{"formula": "Al vacancy near the interface of SiO₂ on the polar faces of Al₀.₂₅Ga₀.₇₅N", "case": "d = 5.9 Å from interface 1 on the Al₀.₂₅Ga₀.₇₅N side, metal-polar Al₀.₂₅Ga₀.₇₅N (0001) contacting SiO₂, 4×N coordination", "xc": "r²SCAN", "remark": "one site in one model; the defect moves or rebonds away from this site; not converged with the cell's size; an unsure charge correction; a broken-symmetry spin state; the same calculation in HSE06 missed its lab check", "thermodynamic charge transition level ε(+3/0) referenced to the Al₀.₂₅Ga₀.₇₅N valence band maximum [eV]": 0.27}
{"formula": "interstitial H near the interface of Al2O3 on Al0.25Ga0.75N(0001)", "case": "2.1 Å into the amorphous Al2O3 from interface 2, the N face, (000-1), of Al0.25Ga0.75N against Al2O3, bonded to 1 O at charge +1, bonded to 2 Al at charge -1", "xc": "r²SCAN", "remark": "one site in one model; a metastable level in HSE06; its depth differs with its charge; the same calculation in HSE06 missed its lab check", "thermodynamic charge transition level ε(0/-1) referenced to the Al₀.₂₅Ga₀.₇₅N valence band maximum [eV]": 0.76}
{"formula": "twofold-coordinated N with a dangling bond (bonded to two Si) near Si₃N₄/Al₀.₂₅Ga₀.₇₅N interfaces on polar Al₀.₂₅Ga₀.₇₅N faces", "case": "amorphous Si₃N₄ on Al₀.₂₅Ga₀.₇₅N(0001) (metal polarity), interface 1, 2.8 Å into the Si₃N₄", "xc": "TASK", "remark": "one site in one model; one charge is only metastable; the glass itself may hold the carrier; the same calculation in HSE06 missed its lab check", "thermodynamic charge transition level ε(+1/0) referenced to the Al₀.₂₅Ga₀.₇₅N valence band maximum [eV]": 0.24}